DFT results

| compound | space group | theory | result | experimental value |
|---|---|---|---|---|
| La3CoAl3Si2 | P-62m | PET-OMat-S (machine-learned potential) | elastic constant C44 72.91 GPa; Hill-averaged Poisson ratio 0.242; longitudinal wave speed c_L in a polycrystal 5.111 km s⁻¹; shear sound speed (polycrystalline) 2.982 km s⁻¹; Debye temperature from elastic constants 354.5 K | - |
| LaAuPb | P63mc | r2SCAN meta-GGA | elastic constant C44 42.11 GPa; Hill-averaged Poisson ratio 0.289; longitudinal wave speed c_L in a polycrystal 3.201 km s⁻¹; shear sound speed (polycrystalline) 1.745 km s⁻¹; Debye temperature from elastic constants 192.3 K | - |
| Pr2Cu2GeSn | P-6m2 | SevenNet-l3i5 (machine-learned potential) | elastic constant C44 31.81 GPa; Hill-averaged Poisson ratio 0.316; longitudinal wave speed c_L in a polycrystal 3.806 km s⁻¹; shear sound speed (polycrystalline) 1.972 km s⁻¹; Debye temperature from elastic constants 231.8 K | - |
| Ti3Mo4 | R3m | MACE-MPA-0 (machine-learned potential) | elastic constant C44 71.22 GPa; Hill-averaged Poisson ratio 0.356; longitudinal wave speed c_L in a polycrystal 5.777 km s⁻¹; shear sound speed (polycrystalline) 2.729 km s⁻¹; Debye temperature from elastic constants 363.3 K | - |
| rhombohedral LiNbO3 | R3c | PET-OMAD-S (machine-learned potential) | elastic constant C44 60.85 GPa; Hill-averaged Poisson ratio 0.243; longitudinal wave speed c_L in a polycrystal 6.566 km s⁻¹; shear sound speed (polycrystalline) 3.826 km s⁻¹; Debye temperature from elastic constants 576.7 K | C44 = 60 GPa (single crystal, constant field), Poisson's ratio = 0.25, longitudinal speed of sound = 6.57 km/s (acoustic velocity for backward Brillouin scattering), transverse speed of sound = 3.6 km/s (single crystal, quasi-shear wave, about 5 deg from Z axis in Y-Z plane), Debye temperature = 571 K (single crystal, from elastic constants, niobium-rich crystal, from measured elastic constants) |
| IrCu3Ag2 | P-3m1 | MACE-MPA-0 (machine-learned potential) | elastic constant C44 34.74 GPa; Hill-averaged Poisson ratio 0.337; longitudinal wave speed c_L in a polycrystal 4.130 km s⁻¹; shear sound speed (polycrystalline) 2.048 km s⁻¹; Debye temperature from elastic constants 280.4 K | - |
| ScRh3 | P63/mmc | MACE-MPA-0 (machine-learned potential) | elastic constant C44 54.11 GPa; Hill-averaged Poisson ratio 0.325; longitudinal wave speed c_L in a polycrystal 5.293 km s⁻¹; shear sound speed (polycrystalline) 2.698 km s⁻¹; Debye temperature from elastic constants 362.9 K | - |
| WPd3 | P63/mmc | PET-OMat-S (machine-learned potential) | elastic constant C44 62.99 GPa; Hill-averaged Poisson ratio 0.344; longitudinal wave speed c_L in a polycrystal 4.879 km s⁻¹; shear sound speed (polycrystalline) 2.381 km s⁻¹; Debye temperature from elastic constants 321.6 K | - |
| TaNbIr4Al6 | I4/mmm | PET-OMat-S (machine-learned potential) | elastic constant C44 120.2 GPa; Hill-averaged Poisson ratio 0.275; longitudinal wave speed c_L in a polycrystal 5.375 km s⁻¹; shear sound speed (polycrystalline) 2.995 km s⁻¹; Debye temperature from elastic constants 404.8 K | - |
| Zn5S2Se2Te | I-4m2 | PET-OMat-S (machine-learned potential) | elastic constant C44 36.80 GPa; Hill-averaged Poisson ratio 0.291; longitudinal wave speed c_L in a polycrystal 4.413 km s⁻¹; shear sound speed (polycrystalline) 2.397 km s⁻¹; Debye temperature from elastic constants 278.8 K | - |
| AgCuGa2 | I4/mmm | GGA-PBEsol | elastic constant C44 -12.10 GPa; orientationally averaged unscreened plasma frequency 9.308 eV; bare in-plane plasma frequency ω_p,ab 9.597 eV; Drude plasma frequency for light polarized along c 8.704 eV; ρ_0λ averaged over transport directions 7.139 10⁻¹⁶ Ω m²; resistivity–mean free path product in the basal plane 6.705 10⁻¹⁶ Ω m² | - |
| In2Ga3As4Bi | I-4m2 | PET-MAD-S 1.6 (machine-learned potential) | elastic constant C44 31.46 GPa; Hill-averaged Poisson ratio 0.292; longitudinal wave speed c_L in a polycrystal 3.899 km s⁻¹; shear sound speed (polycrystalline) 2.114 km s⁻¹; Debye temperature from elastic constants 235.0 K | - |
| Ta2Si | I4/mcm | PET-OMAD-S (machine-learned potential) | elastic constant C44 109.5 GPa; Hill-averaged Poisson ratio 0.295; longitudinal wave speed c_L in a polycrystal 4.792 km s⁻¹; shear sound speed (polycrystalline) 2.585 km s⁻¹; Debye temperature from elastic constants 342.2 K | - |
| KLiBeTe2 | P3m1 | PET-OMAD-S+D3(BJ) (machine-learned potential) | elastic constant C44 21.25 GPa; Hill-averaged Poisson ratio 0.266; longitudinal wave speed c_L in a polycrystal 3.725 km s⁻¹; shear sound speed (polycrystalline) 2.104 km s⁻¹; Debye temperature from elastic constants 239.3 K | - |
| MgNi2P2 | I4/mmm | PET-OMat-S (machine-learned potential) | elastic constant C44 39.89 GPa; Hill-averaged Poisson ratio 0.362; longitudinal wave speed c_L in a polycrystal 6.120 km s⁻¹; shear sound speed (polycrystalline) 2.845 km s⁻¹; Debye temperature from elastic constants 401.6 K | - |
| CsCu4P3 | R-3m | MACE-MPA-0 (machine-learned potential) | elastic constant C44 21.19 GPa; Hill-averaged Poisson ratio 0.299; longitudinal wave speed c_L in a polycrystal 4.140 km s⁻¹; shear sound speed (polycrystalline) 2.217 km s⁻¹; Debye temperature from elastic constants 275.3 K | - |